Simulation summary

PbVO3 (P4mm, #99); r2SCAN; theoretical density 7.44 g/cc; energy above the convex hull of competing phases 26 meV per atom; cohesive energy Ec 5.31 eV atom⁻¹
LaGeO2N (C2/c, #15); r²SCAN+rVV10; magnetic moment per atom 0.00 μB per atom
Ta2FeAl3 (P6_3/mmc, #194); r2SCAN; average formation energy E_f for a vacancy set 2.35 eV
thortveitite-type In2Si2O7, (110) slab; r2SCAN; VBM depth below vacuum 7.58 eV
AlSi2C2N (P6_3mc, #186); r2SCAN; volume per atom 10.4 Å³ per atom
Mo3Al2C (P4132); HSE06; theoretical density 7.42 g/cc; energy above the convex hull of competing phases 88 meV per atom
Pb4La2SnTe9 (C2/m, #12), (011) slab; r²SCAN+rVV10; surface energy σ 0.34 J m-2
V2O5 (C2/m); a fit to the RPA's screening (on r²SCAN's bands); range-separation parameter μ 1.33 Å⁻¹
Co3PtCu2 (P-3m1), (0001) surface; r2SCAN; ΔE_C* (r2SCAN) 3.68 eV; adsorption energy of CH3 calculated with the r²SCAN functional 0.65 eV; difference in adsorption energy (C minus CH3) at the r2SCAN level 3.03 eV
DyIn3O6 (I212121); r2SCAN (remark: 4f moments left out); magnetic moment per atom 0.00 μB per atom
Li2V6C11 (Fmmm, #69); r2SCAN; magnetic moment per atom 0.00 μB per atom
Ti9W2O24 (C2, #5); r²SCAN+rVV10; shear modulus of elasticity 62 GPa; modulus of elasticity in tension 161 GPa
LiSr2SbTe (P6_3/mmc, #194); r²SCAN+rVV10; ΔEf -1.49 eV atom⁻¹
InV3O6 (C2/m); r²SCAN+rVV10; volume per atom 14.0 Å³ per atom
Ti2AlB6 (P6/mmm, #191); r2SCAN; ΔEf -0.73 eV atom⁻¹
Sr14Ni7O27 (P3), neutral O vacancy, O-rich; r2SCAN; defect formation energy 1.53 eV